Relaxed structures from a DFT study of Sn on Si's site next to interstitial N in Si (Fd-3m)

They can include metastable forms and reference structures, such as a clean host or a free molecule. Learned potentials proposed many of the starting structures, and made any amorphous part.

A periodic cell (NSi215Sn, charge -1), relaxed in HSE06:
217
Lattice="16.3327 0 0 0 0 16.3327 0 -16.3327 0" pbc="T T T"
Si 0.688 -15.647 0.688
Si 6.158 -15.645 0.676
Si 11.561 -15.648 0.681
Si 3.428 -12.907 0.701
Si 8.851 -12.93 0.666
Si 14.287 -12.922 0.681
Si 0.682 -10.18 0.697
Si 6.13 -10.207 0.68
Si 11.568 -10.212 0.666
Si 3.403 -7.485 0.68
Si 8.845 -7.491 0.68
Si 14.283 -7.519 0.676
Si 0.682 -4.778 0.688
Si 6.124 -4.764 0.68
Si 11.546 -4.789 0.701
Si 3.417 -2.043 0.688
Si 8.818 -2.043 0.697
Si 14.286 -2.049 0.688
Si 4.8 -14.281 2.032
Si 10.2 -14.287 2.038
Si 15.652 -14.282 2.035
Si 7.494 -11.571 2.037
Si 12.926 -11.561 2.038
Si 2.052 -11.544 2.034
Si 10.209 -8.855 2.037
Si 4.766 -8.845 2.041
Si 12.92 -6.161 2.031
Si 7.484 -6.127 2.04
Si 10.182 -3.413 2.034
Si 15.651 -3.413 2.038
Si 2.052 -0.679 2.038
Si 12.921 -0.681 2.035
Si 15.651 -8.835 2.054
Si 2.044 -6.131 2.05
Si 4.77 -3.404 2.05
Si 7.473 -0.679 2.054
Si 3.433 -15.644 3.372
Si 8.828 -15.646 3.394
Si 14.283 -15.644 3.385
Si 0.683 -12.9 3.373
Si 6.14 -12.926 3.412
Si 11.557 -12.919 3.392
Si 3.407 -10.201 3.408
Si 8.85 -10.211 3.404
Si 14.285 -10.19 3.394
Si 0.678 -7.483 3.415
Si 6.123 -7.484 3.403
Si 11.564 -7.501 3.412
Si 3.405 -4.766 3.404
Si 8.84 -4.768 3.408
Si 14.283 -4.794 3.372
Si 0.681 -2.042 3.388
Si 6.122 -2.039 3.415
Si 11.539 -2.044 3.373
Si 2.08 -14.25 4.689
Si 12.92 -14.281 4.739
Si 15.653 -11.539 4.734
Si 12.889 -3.441 4.689
Si 10.178 -0.681 4.734
Si 15.647 -0.675 4.734
Si 7.492 -14.286 4.78
Si 4.773 -11.561 4.766
Si 10.207 -11.568 4.774
Si 2.04 -8.851 4.768
Si 12.925 -8.853 4.78
Si 7.486 -8.847 4.761
Si 4.763 -6.124 4.768
Si 10.2 -6.134 4.766
Si 15.643 -6.125 4.764
Si 2.039 -3.4 4.753
Si 7.49 -3.401 4.768
Si 4.764 -0.671 4.764
Si 0.718 -15.593 6.011
Si 14.232 -2.079 6.011
Si 6.123 -15.649 6.135
Si 11.513 -15.628 6.064
Si 3.409 -12.926 6.118
Si 8.861 -12.935 6.145
Si 14.267 -12.875 6.064
Si 0.678 -10.21 6.13
Si 6.131 -10.203 6.13
Si 11.574 -10.222 6.145
Si 3.398 -7.49 6.122
Si 8.842 -7.492 6.13
Si 14.288 -7.484 6.135
Si 0.674 -4.757 6.11
Si 6.129 -4.759 6.122
Si 11.564 -4.77 6.118
Si 3.395 -2.035 6.11
Si 8.849 -2.039 6.13
Si 15.689 -14.212 7.329
Si 12.851 -0.718 7.329
Si 15.584 -3.396 7.4
Si 2.034 -0.613 7.4
Si 4.755 -14.289 7.495
Si 10.244 -14.271 7.509
Si 2.041 -11.58 7.489
Si 7.492 -11.567 7.489
Si 12.91 -11.605 7.509
Si 10.205 -8.853 7.489
Si 15.647 -8.852 7.494
Si 4.763 -8.844 7.488
Si 2.029 -6.129 7.468
Si 7.482 -6.124 7.488
Si 12.928 -6.117 7.495
Si 4.767 -3.39 7.468
Si 10.219 -3.402 7.489
Si 7.491 -0.676 7.494
Si 14.401 -15.762 8.463
Si 0.364 -1.725 8.597
Si 3.38 -15.651 8.849
Si 8.867 -15.646 8.843
Si 0.669 -12.95 8.838
Si 6.128 -12.928 8.85
Si 3.403 -10.212 8.846
Si 14.285 -10.229 8.843
Si 11.567 -7.489 8.85
Si 8.851 -4.765 8.846
Si 3.384 -4.745 8.789
Si 14.29 -4.741 8.849
Si 11.588 -2.03 8.838
Si 11.709 -13.071 8.928
Si 8.869 -10.231 8.858
Si 0.675 -7.483 8.851
Si 6.115 -7.476 8.854
Si 6.122 -2.037 8.852
N 15.537 -0.565 9.165
Si 13.281 -14.642 10.244
Si 2.012 -14.314 10.229
Si 7.511 -14.278 10.204
Si 4.761 -11.573 10.214
Si 10.266 -11.627 10.165
Si 15.652 -11.585 10.205
Si 7.492 -8.853 10.2
Si 12.917 -8.872 10.204
Si 2.041 -8.85 10.206
Si 4.735 -6.096 10.196
Si 10.212 -6.122 10.214
Si 15.615 -6.145 10.211
Si 7.488 -3.402 10.206
Si 12.953 -3.374 10.229
Sn 1.829 -3.19 10.181
Si 10.223 -0.68 10.205
Si 4.784 -0.644 10.211
Si 15.199 -0.228 10.859
Si 11.645 -15.718 11.565
Si 6.148 -15.626 11.564
Si 14.357 -13.006 11.565
Si 3.39 -12.938 11.568
Si 8.884 -12.929 11.553
Si 0.682 -10.218 11.562
Si 6.132 -10.211 11.566
Si 11.568 -10.245 11.553
Si 3.4 -7.482 11.563
Si 8.85 -7.494 11.566
Si 14.265 -7.509 11.564
Si 6.12 -4.761 11.563
Si 11.577 -4.751 11.568
Si 8.857 -2.043 11.563
Si 0.572 -4.838 11.663
Si 3.477 -1.934 11.663
Si 0.766 -15.607 11.763
Si 14.246 -2.127 11.763
Si 4.767 -14.287 12.932
Si 10.257 -14.313 12.883
Si 2.043 -11.567 12.939
Si 7.506 -11.576 12.914
Si 12.952 -11.619 12.883
Si 10.214 -8.868 12.914
Si 15.651 -8.856 12.92
Si 4.77 -8.843 12.922
Si 2.039 -6.141 12.944
Si 7.482 -6.131 12.922
Si 12.926 -6.128 12.932
Si 4.78 -3.4 12.944
Si 10.205 -3.404 12.939
Si 7.494 -0.679 12.92
Si 15.707 -14.242 13.039
Si 12.881 -0.736 13.039
Si 15.628 -3.472 13.053
Si 2.11 -0.657 13.053
Si 8.874 -15.652 14.262
Si 14.297 -15.659 14.306
Si 6.137 -12.924 14.279
Si 11.583 -12.944 14.271
Si 3.41 -10.202 14.285
Si 8.851 -10.212 14.284
Si 14.291 -10.235 14.263
Si 0.676 -7.5 14.297
Si 6.126 -7.487 14.29
Si 11.563 -7.498 14.279
Si 3.401 -4.762 14.291
Si 8.841 -4.771 14.285
Si 0.692 -2.054 14.328
Si 6.139 -2.037 14.296
Si 3.446 -15.617 14.368
Si 0.705 -12.878 14.373
Si 14.256 -4.807 14.368
Si 11.516 -2.066 14.373
Si 7.507 -14.292 15.625
Si 4.776 -11.563 15.644
Si 10.217 -11.579 15.633
Si 7.49 -8.851 15.648
Si 12.931 -8.868 15.625
Si 10.202 -6.137 15.644
Si 2.064 -14.263 15.699
Si 12.932 -14.294 15.654
Si 15.65 -11.532 15.685
Si 2.044 -8.848 15.652
Si 15.649 -6.157 15.68
Si 4.763 -6.125 15.65
Si 2.052 -3.413 15.674
Si 7.487 -3.405 15.652
Si 12.902 -3.425 15.699
Si 4.795 -0.678 15.68
Si 10.171 -0.679 15.685
Si 15.654 -0.682 15.67

A periodic cell (NSi215Sn, charge +1), relaxed in HSE06:
217
Lattice="16.3327 0 0 0 0 16.3327 0 -16.3327 0" pbc="T T T"
Si 11.564 -15.652 0.682
Si 0.689 -15.644 0.694
Si 6.16 -15.641 0.69
Si 3.421 -12.899 0.699
Si 8.85 -12.927 0.673
Si 14.291 -12.924 0.682
Si 0.683 -10.2 0.68
Si 6.128 -10.203 0.682
Si 11.567 -10.211 0.673
Si 3.404 -7.487 0.679
Si 8.842 -7.489 0.682
Si 14.28 -7.521 0.69
Si 0.681 -4.78 0.696
Si 6.126 -4.765 0.679
Si 11.538 -4.782 0.699
Si 3.419 -2.042 0.696
Si 8.839 -2.044 0.68
Si 14.283 -2.049 0.694
Si 4.789 -14.277 2.034
Si 10.202 -14.288 2.038
Si 15.652 -14.282 2.04
Si 7.49 -11.567 2.038
Si 12.928 -11.563 2.038
Si 2.052 -11.541 2.039
Si 10.206 -8.851 2.038
Si 15.651 -8.855 2.045
Si 4.766 -8.843 2.042
Si 2.046 -6.135 2.05
Si 7.482 -6.126 2.042
Si 12.916 -6.149 2.034
Si 4.775 -3.406 2.049
Si 10.18 -3.413 2.039
Si 15.649 -3.413 2.041
Si 2.052 -0.677 2.041
Si 7.494 -0.679 2.045
Si 12.921 -0.68 2.04
Si 3.425 -15.64 3.378
Si 8.838 -15.646 3.397
Si 14.284 -15.645 3.389
Si 0.683 -12.9 3.375
Si 6.134 -12.921 3.409
Si 11.561 -12.922 3.39
Si 3.407 -10.195 3.411
Si 8.846 -10.207 3.401
Si 14.285 -10.199 3.397
Si 0.679 -7.497 3.402
Si 6.122 -7.483 3.404
Si 11.56 -7.495 3.409
Si 3.409 -4.769 3.4
Si 8.834 -4.767 3.411
Si 14.279 -4.785 3.378
Si 0.68 -2.041 3.386
Si 6.136 -2.04 3.402
Si 11.539 -2.044 3.375
Si 12.922 -14.282 4.742
Si 2.07 -14.248 4.702
Si 15.658 -11.544 4.739
Si 15.637 -6.14 4.745
Si 2.04 -3.401 4.742
Si 12.887 -3.431 4.702
Si 4.779 -0.665 4.745
Si 10.183 -0.686 4.739
Si 15.649 -0.677 4.736
Si 7.491 -14.285 4.77
Si 4.771 -11.557 4.766
Si 10.206 -11.567 4.762
Si 12.925 -8.851 4.77
Si 2.04 -8.847 4.771
Si 7.484 -8.845 4.761
Si 4.763 -6.123 4.768
Si 10.196 -6.132 4.766
Si 7.486 -3.401 4.771
Si 0.698 -15.591 6.028
Si 14.23 -2.059 6.028
Si 6.129 -15.649 6.127
Si 11.527 -15.639 6.07
Si 3.408 -12.921 6.118
Si 8.851 -12.924 6.131
Si 14.278 -12.887 6.07
Si 0.68 -10.208 6.131
Si 6.127 -10.197 6.129
Si 11.563 -10.212 6.131
Si 3.4 -7.485 6.125
Si 8.837 -7.488 6.129
Si 14.288 -7.49 6.127
Si 0.677 -4.776 6.082
Si 6.124 -4.76 6.125
Si 11.56 -4.769 6.118
Si 3.415 -2.038 6.082
Si 8.848 -2.041 6.131
Si 15.671 -14.224 7.382
Si 15.565 -3.451 7.374
Si 12.864 -0.699 7.381
Si 2.09 -0.593 7.374
Si 4.768 -14.281 7.482
Si 10.214 -14.294 7.481
Si 2.046 -11.573 7.488
Si 7.488 -11.562 7.485
Si 12.934 -11.575 7.481
Si 4.76 -8.839 7.49
Si 10.202 -8.849 7.485
Si 15.649 -8.849 7.49
Si 2.017 -6.127 7.467
Si 7.479 -6.121 7.49
Si 12.921 -6.129 7.482
Si 4.766 -3.378 7.467
Si 10.212 -3.407 7.488
Si 7.488 -0.677 7.49
Si 0.364 -1.725 8.443
Si 14.366 -15.726 8.59
Si 8.855 -15.651 8.847
Si 3.411 -15.644 8.849
Si 11.639 -12.999 8.844
Si 0.673 -12.937 8.839
Si 6.131 -12.924 8.847
Si 3.404 -10.207 8.848
Si 8.862 -10.223 8.85
Si 14.29 -10.216 8.847
Si 11.563 -7.492 8.847
Si 8.847 -4.765 8.848
Si 14.283 -4.771 8.849
Si 3.363 -4.724 8.775
Si 11.576 -2.033 8.839
Si 0.675 -7.485 8.853
Si 6.103 -7.464 8.852
Si 6.124 -2.035 8.853
N 15.554 -0.582 9.121
Si 13.058 -14.419 10.165
Si 2.044 -14.293 10.204
Si 7.507 -14.275 10.205
Si 4.767 -11.567 10.209
Si 10.248 -11.609 10.192
Si 15.657 -11.576 10.205
Si 12.914 -8.867 10.205
Si 2.04 -8.848 10.207
Si 7.484 -8.845 10.203
Si 15.611 -6.159 10.215
Si 4.716 -6.077 10.204
Si 10.207 -6.128 10.209
Si 7.487 -3.401 10.207
Si 12.933 -3.404 10.204
Sn 1.804 -3.165 10.248
Si 10.215 -0.685 10.205
Si 4.799 -0.639 10.215
Si 15.883 -0.912 10.759
Si 11.611 -15.68 11.551
Si 6.155 -15.623 11.573
Si 14.319 -12.972 11.551
Si 3.406 -12.93 11.571
Si 8.873 -12.932 11.564
Si 0.682 -10.212 11.567
Si 6.13 -10.207 11.567
Si 11.571 -10.234 11.564
Si 3.393 -7.478 11.565
Si 8.846 -7.491 11.567
Si 14.262 -7.515 11.573
Si 6.117 -4.754 11.565
Si 11.569 -4.767 11.571
Si 8.851 -2.042 11.567
Si 0.546 -4.851 11.685
Si 3.49 -1.906 11.685
Si 0.831 -15.601 11.755
Si 14.24 -2.192 11.755
Si 4.776 -14.283 12.938
Si 10.24 -14.304 12.91
Si 2.046 -11.566 12.93
Si 7.502 -11.568 12.921
Si 12.943 -11.601 12.91
Si 10.207 -8.863 12.921
Si 15.65 -8.856 12.927
Si 4.767 -8.839 12.921
Si 7.479 -6.128 12.921
Si 12.922 -6.137 12.938
Si 10.206 -3.406 12.93
Si 7.495 -0.678 12.927
Si 15.654 -14.279 12.989
Si 2.039 -6.142 12.953
Si 4.781 -3.4 12.953
Si 12.918 -0.682 12.989
Si 15.619 -3.497 13.105
Si 2.136 -0.647 13.105
Si 8.866 -15.653 14.277
Si 14.298 -15.658 14.328
Si 0.699 -12.912 14.319
Si 6.14 -12.919 14.286
Si 11.577 -12.938 14.284
Si 3.409 -10.203 14.285
Si 8.848 -10.209 14.291
Si 14.292 -10.227 14.277
Si 0.675 -7.503 14.303
Si 6.125 -7.486 14.289
Si 11.559 -7.5 14.286
Si 3.4 -4.761 14.296
Si 8.842 -4.77 14.285
Si 0.694 -2.055 14.347
Si 11.551 -2.06 14.319
Si 6.142 -2.035 14.303
Si 3.47 -15.599 14.398
Si 14.238 -4.831 14.398
Si 7.503 -14.289 15.637
Si 4.775 -11.559 15.645
Si 10.212 -11.573 15.644
Si 12.928 -8.864 15.637
Si 10.198 -6.136 15.645
Si 2.055 -14.259 15.698
Si 12.926 -14.287 15.664
Si 15.652 -11.561 15.661
Si 2.046 -8.852 15.652
Si 7.486 -8.847 15.65
Si 15.653 -6.167 15.695
Si 4.765 -6.125 15.651
Si 2.057 -3.417 15.687
Si 7.491 -3.406 15.652
Si 12.898 -3.416 15.698
Si 4.806 -0.681 15.695
Si 10.2 -0.68 15.661
Si 15.657 -0.685 15.684

A periodic cell (NSi215Sn, charge +1), relaxed in HSE06:
217
Lattice="16.3327 0 0 0 0 16.3327 0 -16.3327 0" pbc="T T T"
Si 11.553 -15.652 0.696
Si 0.689 -15.645 0.694
Si 6.133 -15.65 0.68
Si 3.434 -12.912 0.698
Si 8.846 -12.929 0.678
Si 14.291 -12.914 0.696
Si 0.692 -10.173 0.69
Si 6.13 -10.205 0.681
Si 11.568 -10.207 0.678
Si 3.406 -7.483 0.673
Si 8.844 -7.491 0.681
Si 14.289 -7.494 0.68
Si 0.681 -4.77 0.682
Si 6.122 -4.767 0.673
Si 11.551 -4.795 0.698
Si 8.812 -2.053 0.69
Si 14.283 -2.05 0.694
Si 3.409 -2.042 0.682
Si 4.792 -14.281 2.039
Si 10.197 -14.288 2.049
Si 15.656 -14.281 2.041
Si 7.49 -11.568 2.042
Si 12.927 -11.558 2.049
Si 2.056 -11.545 2.033
Si 10.207 -8.851 2.042
Si 4.766 -8.843 2.038
Si 15.654 -8.839 2.045
Si 12.92 -6.153 2.039
Si 2.044 -6.131 2.037
Si 7.482 -6.127 2.038
Si 4.77 -3.406 2.037
Si 10.183 -3.417 2.033
Si 15.653 -3.412 2.04
Si 2.051 -0.681 2.04
Si 7.478 -0.682 2.045
Si 12.92 -0.685 2.041
Si 8.836 -15.654 3.402
Si 14.292 -15.653 3.386
Si 3.433 -15.65 3.374
Si 0.693 -12.909 3.378
Si 6.138 -12.926 3.41
Si 11.564 -12.925 3.4
Si 3.412 -10.199 3.409
Si 8.85 -10.211 3.403
Si 14.293 -10.197 3.402
Si 0.687 -7.495 3.397
Si 6.126 -7.487 3.401
Si 11.565 -7.499 3.41
Si 3.411 -4.772 3.39
Si 8.838 -4.773 3.409
Si 14.289 -4.794 3.374
Si 11.548 -2.054 3.378
Si 0.688 -2.049 3.389
Si 6.134 -2.048 3.397
Si 2.085 -14.263 4.701
Si 12.932 -14.293 4.741
Si 15.667 -11.554 4.745
Si 15.647 -6.15 4.739
Si 2.05 -3.412 4.742
Si 12.902 -3.446 4.701
Si 4.789 -0.675 4.739
Si 10.193 -0.696 4.745
Si 15.655 -0.684 4.735
Si 7.486 -14.293 4.771
Si 4.776 -11.562 4.766
Si 10.209 -11.571 4.768
Si 2.047 -8.843 4.77
Si 7.488 -8.849 4.761
Si 12.932 -8.847 4.771
Si 4.766 -6.127 4.762
Si 10.201 -6.137 4.766
Si 7.482 -3.409 4.77
Si 0.742 -15.635 6.027
Si 14.274 -2.103 6.027
Si 6.124 -15.653 6.13
Si 11.557 -15.656 6.081
Si 3.412 -12.925 6.117
Si 8.848 -12.934 6.124
Si 14.295 -12.918 6.081
Si 0.684 -10.204 6.127
Si 6.136 -10.206 6.129
Si 11.572 -10.209 6.124
Si 3.409 -7.482 6.13
Si 8.845 -7.497 6.129
Si 14.292 -7.485 6.13
Si 0.694 -4.807 6.07
Si 6.121 -4.77 6.13
Si 11.564 -4.773 6.117
Si 3.445 -2.055 6.07
Si 8.843 -2.045 6.127
Si 15.74 -14.243 7.374
Si 15.634 -3.469 7.381
Si 12.882 -0.769 7.374
Si 2.108 -0.662 7.381
Si 4.76 -14.287 7.488
Si 10.206 -14.316 7.467
Si 2.051 -11.565 7.482
Si 7.493 -11.573 7.489
Si 12.955 -11.567 7.467
Si 10.212 -8.854 7.489
Si 4.77 -8.845 7.485
Si 15.656 -8.845 7.49
Si 2.038 -6.119 7.481
Si 7.484 -6.132 7.485
Si 12.926 -6.121 7.488
Si 4.758 -3.4 7.481
Si 10.204 -3.413 7.482
Si 7.484 -0.684 7.49
Si 14.608 -15.969 8.443
Si 0.607 -1.968 8.589
Si 3.396 -15.661 8.839
Si 11.609 -12.97 8.775
Si 0.689 -12.923 8.848
Si 6.125 -12.929 8.848
Si 3.409 -10.202 8.847
Si 0.682 -7.478 8.847
Si 6.11 -7.471 8.849
Si 11.568 -7.487 8.848
Si 8.841 -4.77 8.847
Si 14.3 -4.757 8.839
Si 3.333 -4.695 8.844
Si 11.562 -2.05 8.848
Si 6.117 -2.043 8.847
Si 8.848 -15.659 8.853
Si 8.869 -10.23 8.852
Si 14.298 -10.209 8.853
N 15.751 -0.779 9.121
Sn 13.168 -14.53 10.248
Si 2.039 -14.29 10.204
Si 7.485 -14.293 10.206
Si 4.765 -11.566 10.208
Si 10.256 -11.617 10.204
Si 15.694 -11.535 10.215
Si 2.058 -8.827 10.205
Si 7.488 -8.849 10.202
Si 12.932 -8.846 10.206
Si 4.724 -6.085 10.192
Si 10.205 -6.127 10.208
Si 15.648 -6.118 10.205
Si 7.466 -3.419 10.205
Si 12.929 -3.401 10.204
Si 1.914 -3.275 10.165
Si 4.757 -0.676 10.205
Si 10.173 -0.722 10.215
Si 15.421 -0.449 10.758
Si 6.121 -15.652 11.566
Si 3.403 -12.927 11.571
Si 8.855 -12.94 11.564
Si 0.71 -10.179 11.572
Si 6.126 -10.203 11.567
Si 11.579 -10.216 11.564
Si 3.401 -7.46 11.564
Si 8.842 -7.487 11.567
Si 14.29 -7.482 11.566
Si 6.099 -4.762 11.564
Si 11.566 -4.764 11.571
Si 0.653 -4.722 11.551
Si 8.818 -2.071 11.572
Si 3.361 -2.014 11.551
Si 11.482 -15.788 11.685
Si 14.426 -12.843 11.685
Si 0.732 -15.502 11.755
Si 14.141 -2.093 11.755
Si 4.767 -14.288 12.929
Si 2.05 -11.557 12.938
Si 7.493 -11.566 12.921
Si 10.205 -8.855 12.921
Si 4.765 -8.831 12.921
Si 15.655 -8.838 12.927
Si 2.029 -6.093 12.91
Si 7.47 -6.126 12.921
Si 12.926 -6.128 12.929
Si 4.732 -3.39 12.91
Si 10.196 -3.411 12.938
Si 7.477 -0.683 12.927
Si 10.191 -14.294 12.953
Si 12.933 -11.552 12.953
Si 15.651 -3.415 12.989
Si 2.054 -0.679 12.989
Si 15.685 -14.197 13.105
Si 12.836 -0.714 13.105
Si 8.83 -15.659 14.303
Si 3.421 -15.634 14.319
Si 14.278 -15.639 14.347
Si 6.13 -12.924 14.285
Si 11.572 -12.933 14.296
Si 3.414 -10.194 14.286
Si 8.847 -10.208 14.289
Si 14.298 -10.191 14.303
Si 0.68 -7.467 14.277
Si 6.124 -7.485 14.29
Si 11.563 -7.491 14.285
Si 3.395 -4.756 14.284
Si 8.832 -4.775 14.286
Si 14.273 -4.782 14.319
Si 0.674 -2.035 14.328
Si 6.106 -2.041 14.277
Si 0.734 -12.863 14.398
Si 11.502 -2.095 14.398
Si 4.774 -11.558 15.645
Si 2.044 -8.83 15.637
Si 4.76 -6.121 15.643
Si 10.197 -6.135 15.645
Si 7.469 -3.405 15.637
Si 2.074 -14.278 15.697
Si 7.481 -14.288 15.652
Si 12.915 -14.276 15.687
Si 10.207 -11.568 15.651
Si 15.652 -11.527 15.695
Si 7.486 -8.847 15.65
Si 12.926 -8.842 15.652
Si 15.652 -6.133 15.66
Si 2.046 -3.407 15.664
Si 12.917 -3.435 15.697
Si 4.772 -0.681 15.66
Si 10.166 -0.68 15.695
Si 15.648 -0.676 15.683

A periodic cell (NSi215Sn, net moment 1 μB), relaxed in HSE06:
217
Lattice="16.3327 0 0 0 0 16.3327 0 -16.3327 0" pbc="T T T"
Si 0.688 -15.645 0.691
Si 6.156 -15.644 0.683
Si 11.56 -15.649 0.685
Si 3.424 -12.906 0.699
Si 8.85 -12.929 0.671
Si 14.288 -12.921 0.685
Si 0.684 -10.183 0.694
Si 6.13 -10.206 0.681
Si 11.568 -10.211 0.671
Si 3.404 -7.486 0.678
Si 8.845 -7.49 0.681
Si 14.283 -7.517 0.683
Si 0.682 -4.777 0.691
Si 6.125 -4.765 0.678
Si 11.546 -4.785 0.699
Si 3.417 -2.043 0.691
Si 8.822 -2.045 0.694
Si 14.284 -2.049 0.691
Si 4.793 -14.281 2.034
Si 10.2 -14.287 2.041
Si 15.653 -14.281 2.037
Si 7.492 -11.569 2.039
Si 12.926 -11.561 2.041
Si 2.053 -11.543 2.035
Si 10.209 -8.853 2.039
Si 4.767 -8.845 2.04
Si 12.92 -6.154 2.034
Si 2.045 -6.133 2.048
Si 7.484 -6.127 2.04
Si 4.772 -3.406 2.048
Si 10.182 -3.414 2.035
Si 15.65 -3.412 2.04
Si 2.051 -0.678 2.04
Si 12.92 -0.681 2.037
Si 15.651 -8.841 2.053
Si 7.48 -0.679 2.053
Si 3.428 -15.644 3.378
Si 8.835 -15.648 3.399
Si 14.285 -15.646 3.386
Si 0.685 -12.9 3.373
Si 6.138 -12.925 3.411
Si 11.56 -12.921 3.394
Si 3.409 -10.201 3.407
Si 8.849 -10.21 3.403
Si 14.287 -10.195 3.399
Si 0.681 -7.489 3.409
Si 6.125 -7.485 3.403
Si 11.564 -7.499 3.411
Si 3.408 -4.769 3.4
Si 8.84 -4.77 3.407
Si 14.283 -4.789 3.378
Si 0.682 -2.042 3.389
Si 6.128 -2.042 3.409
Si 11.539 -2.046 3.373
Si 12.923 -14.284 4.741
Si 2.073 -14.249 4.696
Si 15.658 -11.545 4.739
Si 2.043 -3.403 4.747
Si 12.888 -3.434 4.696
Si 10.184 -0.687 4.739
Si 15.648 -0.676 4.735
Si 7.491 -14.289 4.777
Si 4.774 -11.561 4.766
Si 10.207 -11.568 4.769
Si 2.043 -8.852 4.766
Si 12.928 -8.852 4.777
Si 7.486 -8.847 4.761
Si 4.765 -6.126 4.766
Si 10.201 -6.134 4.766
Si 15.644 -6.133 4.755
Si 7.491 -3.404 4.766
Si 4.772 -0.672 4.755
Si 0.709 -15.595 6.02
Si 14.234 -2.07 6.02
Si 6.124 -15.651 6.133
Si 11.53 -15.64 6.071
Si 3.409 -12.925 6.118
Si 8.856 -12.93 6.138
Si 14.28 -12.891 6.071
Si 0.681 -10.209 6.129
Si 6.131 -10.203 6.129
Si 11.569 -10.217 6.138
Si 3.402 -7.493 6.12
Si 8.842 -7.492 6.129
Si 14.29 -7.485 6.133
Si 0.681 -4.772 6.095
Si 6.132 -4.763 6.12
Si 11.564 -4.77 6.118
Si 3.411 -2.042 6.095
Si 8.848 -2.042 6.129
Si 15.684 -14.227 7.367
Si 15.585 -3.42 7.377
Si 12.866 -0.713 7.367
Si 2.059 -0.613 7.377
Si 4.759 -14.288 7.491
Si 10.225 -14.295 7.49
Si 2.046 -11.574 7.487
Si 7.49 -11.568 7.489
Si 12.934 -11.586 7.49
Si 10.207 -8.851 7.489
Si 4.765 -8.845 7.488
Si 15.652 -8.848 7.492
Si 2.033 -6.133 7.465
Si 7.484 -6.126 7.488
Si 12.927 -6.119 7.491
Si 4.772 -3.394 7.465
Si 10.214 -3.407 7.487
Si 7.487 -0.68 7.492
Si 0.407 -1.768 8.538
Si 14.406 -15.767 8.552
Si 3.389 -15.655 8.844
Si 8.858 -15.653 8.847
Si 0.673 -12.938 8.838
Si 6.128 -12.928 8.849
Si 3.406 -10.209 8.847
Si 14.293 -10.219 8.847
Si 11.567 -7.488 8.849
Si 3.395 -4.756 8.783
Si 8.848 -4.766 8.847
Si 14.294 -4.749 8.844
Si 11.578 -2.034 8.838
Si 11.663 -13.024 8.865
Si 8.873 -10.234 8.853
Si 0.679 -7.482 8.851
Si 6.122 -7.483 8.853
Si 6.121 -2.039 8.851
N 15.58 -0.608 9.142
Si 13.119 -14.479 10.169
Si 2.029 -14.299 10.212
Si 7.506 -14.278 10.205
Si 4.764 -11.57 10.212
Si 10.26 -11.621 10.19
Si 15.657 -11.579 10.207
Si 7.497 -8.858 10.203
Si 12.918 -8.867 10.205
Si 2.042 -8.848 10.206
Si 4.742 -6.103 10.196
Si 10.209 -6.125 10.212
Si 15.616 -6.148 10.211
Si 7.487 -3.403 10.206
Si 12.939 -3.39 10.212
Sn 1.843 -3.204 10.177
Si 10.219 -0.685 10.207
Si 4.787 -0.644 10.211
Si 15.429 -0.458 10.85
Si 11.626 -15.694 11.557
Si 6.148 -15.627 11.566
Si 14.333 -12.987 11.557
Si 3.398 -12.934 11.571
Si 8.875 -12.935 11.563
Si 0.683 -10.213 11.566
Si 6.132 -10.21 11.568
Si 11.574 -10.236 11.563
Si 3.398 -7.479 11.564
Si 8.849 -7.493 11.568
Si 14.266 -7.509 11.566
Si 6.118 -4.759 11.564
Si 11.573 -4.759 11.571
Si 8.852 -2.044 11.566
Si 0.568 -4.834 11.661
Si 3.473 -1.928 11.661
Si 0.794 -15.566 11.776
Si 14.205 -2.155 11.776
Si 4.77 -14.287 12.935
Si 10.247 -14.309 12.902
Si 2.043 -11.565 12.937
Si 7.503 -11.572 12.921
Si 12.948 -11.608 12.902
Si 10.211 -8.863 12.921
Si 15.651 -8.853 12.924
Si 4.768 -8.841 12.923
Si 2.036 -6.137 12.944
Si 7.48 -6.129 12.923
Si 12.926 -6.131 12.935
Si 4.776 -3.397 12.944
Si 10.204 -3.404 12.937
Si 7.492 -0.679 12.924
Si 15.678 -14.238 13.031
Si 12.877 -0.706 13.031
Si 15.627 -3.473 13.064
Si 2.112 -0.655 13.064
Si 8.866 -15.654 14.273
Si 14.295 -15.655 14.32
Si 6.136 -12.923 14.284
Si 11.579 -12.94 14.281
Si 3.41 -10.202 14.286
Si 8.85 -10.211 14.289
Si 14.293 -10.227 14.273
Si 0.677 -7.498 14.298
Si 6.125 -7.486 14.29
Si 11.563 -7.497 14.284
Si 3.4 -4.76 14.291
Si 8.841 -4.771 14.286
Si 0.689 -2.05 14.335
Si 6.137 -2.038 14.298
Si 3.451 -15.613 14.374
Si 0.698 -12.879 14.36
Si 14.252 -4.812 14.374
Si 11.518 -2.059 14.36
Si 7.503 -14.29 15.633
Si 4.775 -11.562 15.646
Si 10.214 -11.575 15.641
Si 12.929 -8.864 15.633
Si 7.488 -8.849 15.65
Si 4.763 -6.124 15.649
Si 10.201 -6.136 15.646
Si 2.058 -14.262 15.695
Si 12.928 -14.289 15.663
Si 15.65 -11.535 15.684
Si 2.045 -8.848 15.652
Si 15.651 -6.158 15.684
Si 2.052 -3.413 15.677
Si 7.487 -3.406 15.652
Si 12.901 -3.419 15.695
Si 4.797 -0.679 15.684
Si 10.174 -0.678 15.685
Si 15.654 -0.682 15.678
